Computed values

PBEsol predicts that LiCaCu4 [Cmmm] (+0.5% biaxial strain in the (100) plane) has a density of states within about 0.2 eV of the Fermi level of 0.397 states/eV per atom.

RPBE predicts that Mn3Co6Ga2Sn [P-3m1, no. 164] has a density of states within about 0.4 eV of the Fermi level of 0.521 states/eV per atom and a largest spin moment on one atom of 2.831 μB.

PET-OMat-S (machine-learned potential) gives Li3NbS4 [P-43m, no. 215] (ε_biax = +2.25% in the (001) plane) (remark: without LO-TO splitting) a highest zone-center phonon of 466 cm⁻¹.

LDA predicts that Zr3SiO8 [P4/mmm, no. 123] (constrained to the Zr3TiO8 lattice) (remark: doubtful) has a hole mass (harmonic mean over directions) of 1.072 m_e.

r²SCAN gives Co3Ni2Si10 [I4/mmm] a formation energy of -0.43 eV per atom.

MACE-MPA-0 (machine-learned potential) predicts that CoPt2Si6 [Immm, no. 71] (remark: without LO-TO splitting) has a highest zone-center phonon of 343 cm⁻¹.

PET-OMat-S (machine-learned potential) gives LiY2ZnIn2 [P-6m2, no. 187] (remark: without LO-TO splitting) a highest zone-center phonon of 390 cm⁻¹.

rev-vdW-DF2 predicts that Nb5MoN6 [Amm2] (-2% uniaxial strain along [010]) has a density of states within about 0.4 eV of the Fermi level of 0.210 states/eV per atom.